Computed values

Si-site Mn at the commensurate B20 CoSi(001)/TiN(111) heterointerface, Ti-terminated on the TiN side, most stable site, one solute atom per 1.15 nm², matched at 6:15 surface cells, rotated by 0°, TiN strained by 1.5% and -2.4%; r²SCAN (remark: an idealized interface, with no sites tried inside the TiN; r2SCAN probably overstates its magnetism; the host has moments that may be an artifact; the interface was relaxed in a higher electronic state); nearest Co neighbour distance from the Mn solute 2.41 Å; nearest Si neighbour distance from the Mn solute 2.48 Å; nearest Ti neighbour distance from the Mn solute 2.85 Å; Bader charge of the manganese solute 0.45 e; Hirshfeld-projected local moment on the Mn impurity atom 3.38 Bohr magnetons; Mn solute Voronoi volume 13.1 Å^3
an As dangling bond (backed by one Al, one Ga and one In) near the interface of Al2O3 on As-terminated In0.5Ga0.5As(001), 1.1 Å into the In0.5Ga0.5As from interface 1, the upper As-terminated (001) face of In0.5Ga0.5As against Al2O3, total charge 0, reaction: As-H + H2O → As-OH + H2; HSE06 (remark: one path at one site in one model; an end point may not be fully relaxed; may include a change elsewhere in the stack; the path dips below its end; not checked against measurements); total-energy change from initial to final state 1.21 eV
Si0.5Ge0.5(100)-(2×1), with one H on each dimer atom, etch step (*Si)Ge(OH)3 + H2O(g) + H2O(g) → *SiH + Ge(OH)4(g) + H2O(g) (H2O breaking the last Ge-Si back bond, with a second H2O as the proton's relay; once the site has reacted with 2 H2O), at the Ge that starts bonded to O at 1.78, O at 1.79, O at 1.80 and Si at 2.40 Å, whose 2.40 Å bond breaks, 1.22 nm² cell; r2SCAN+rVV10 (remark: its k-points omit Γ, so the gap may be too wide; may include the relief of strain in an etched pit; one random arrangement of the alloy); E$_{HOMO}$ − E$_{vac}$ of the slab (after the step, any gaseous product desorbed) -5.09 eV; lowest unoccupied energy level of the slab relative to vacuum after the reaction step and removal of any gaseous product -3.26 eV
amorphous sp²-bonded BN, reaction B-N + HBr → B-Br + H-N of one molecule with one B-N bond, at one 1.44 Å bond picked as typical, with the attacked B bonded to 3 N, and the leaving N to 3 B at angles of 110° and 119° to the bond; r2SCAN+rVV10 (remark: this method missed its lab check on reaction energies; the glass is a bond-switching model); reaction energy ΔE referenced to the isolated molecule and the bare glass, negative if favorable 1.68 eV
vacant O site near the interface of orthorhombic-phase HfO$_2$(100) on amorphous SiO$_2$, 4.5 Å into the orthorhombic HfO2 from interface 1, at a site bonded to 3 Hf; HSE06 (remark: one site in one model; a metastable level; this method missed its lab check); Fermi level above the amorphous SiO$_2$ VBM at which charge states -1 and -2 have equal formation energy 5.76 eV; E$_C$ − E$_t$ (-1/-2, a-SiO$_2$) 1.71 eV
cubic NiAl (nickel monoaluminide) in Pm$\bar{3}$m, under a constant hydrostatic tension of 2 GPa, in tension along [100], other stresses relaxed, stress and strain counted from the hydrostatic state; r²SCAN; true stress at 30% tensile strain 19.2 GPa; true stress at 32.5% tensile strain 22.6 GPa; true stress at 35% tensile strain 25.8 GPa; true stress at 37.5% tensile strain 28.8 GPa
elemental silicon-I, antimony substitutional paired with a sulfur substitutional (Sb$_\text{Si}$–S$_\text{Si}$), charge 0, spin 1/2, about C3v symmetry, nucleus: Si with 1 S at 2.31 Å and 3 Si at 2.33 to 2.35 Å, with the most spin, mean of 3 alike; HSE06 (remark: the cell is far too small for this state; the isotropic part lacks core polarization); ²⁹Si HFC A$_{xx}$ (principal value of smallest magnitude) -18.0 MHz; ²⁹Si principal hyperfine coupling constant (intermediate in magnitude) -18.4 MHz; ²⁹Si HF tensor principal value A$_{ii}$ (largest in magnitude) -45.4 MHz
orthorhombic Nb$_5$B$_6$ in Cmmm, with the a axis shorter than b; r2SCAN+SOC + Boltzmann transport (remark: the same calculation in r2SCAN missed its lab check); electrical resistivity due to phonon scattering at 295 K, current along a 11.1 μΩ-cm; electron-phonon resistivity at 295 K along [010] 12.3 μΩ-cm; electron-phonon resistivity at 295 K along [001] 14.1 μΩ-cm; orientationally averaged phonon-limited resistivity at 295 K 12.4 μΩ-cm
bare bixbyite Y2O3(111), Si atom (in C3H9Si; bonded to 3 C, and to O of the surface) of reacted SiMe3Cl (split into C3H9Si (on O and Y) and Cl (on Y)), coverage 0.52 per nm²; PBEsol ΔSCF on r2SCAN+rVV10 geometries (remark: not checked against measurements; other products may be lower); ΔE$_B$(Si 2p3/2) relative to Si bound to one Cl and 3 C in gaseous (CH3)3SiCl -1.23 eV
tetragonal Ta$_2$Si (ditantalum silicide) in I4/mcm, single additional Ta atom, having taken the site of one Si, which it pushed off; r²SCAN; Ω$_{rel}$ (supercell size: 192 sites) 27.9 Å^3; shortest defect–Si distance 2.49 Å; Bader net charge of the tantalum atom forming the defect -0.19 e
wurtzite aluminium nitride in P6$_3$mc, nitrogen-site vacancy paired with a silicon substitutional on aluminum (V$_\text{N}$–Si$_\text{Al}$), charge -1, spin 1/2, about Cs symmetry, nucleus: Al with 3 N at 2.00 to 2.01 Å, with the most spin; DD-PBE0 on HSE06 geometries (remark: the isotropic part lacks core polarization); isotropic hyperfine parameter a for ²⁷Al 48.1 MHz; axial part b of the aluminum-27 hyperfine interaction (A∥ = A$_{iso}$ + 2b) 12.0 MHz
rhombohedral ZnInGaO$_4$ (IGZO) in R3m, gadolinium substitutional on gallium (Gd$_\text{Ga}$), ordered model, neutral, averaged over directions; HSE06 (partly with r2SCAN force constants) + T-matrix and Boltzmann transport (remark: the same calculation in r2SCAN missed its lab check; the real, disordered material conducts heat much less well); k$_L$ (300 K, defect conc. 1e17 cm⁻³) 24.6 W/(m·K); lattice thermal conductivity (LTC) with 1 × 10^18 defects/cm^3 at T = 300 K 24.5 W/(m·K); 300 K lattice thermal conductivity at a defect density of 1E19 cm-3 23.7 W/(m·K); phononic thermal conductivity at 300 K with 1 × 10²⁰ defects per cubic centimeter 19.8 W/(m·K); lattice thermal conductivity κ$_L$ (300 K, 1e21 defects/cm³) 12.1 W/(m·K)